DFT results

At the r2SCAN level, a Rb<sub>7</sub>Au<sub>5</sub>O<sub>2</sub>(100) slab in Immm, no. 71 (top layer Rb<sub>7</sub>Au<sub>5</sub>O<sub>2</sub>, then Rb<sub>7</sub>Au<sub>5</sub>O<sub>2</sub>) shows an occupied surface-state level above the bulk VBM of 0.17 eV and a mean tensile surface stress (τ<sub>11</sub> + τ<sub>22</sub>)/2 of 0.2 N/m. According to r2SCAN+rVV10 with HSE06 band edges, a Te vacancy defect in Sb<sub>2</sub>OTe<sub>2</sub> in C2/m, no. 12 (site 4i at 0.35 0 0.41, in the growth that favours it most) (remark: further charges may be stable) has a formation energy for E<sub>F</sub> in the middle of the band gap of 0.63 eV.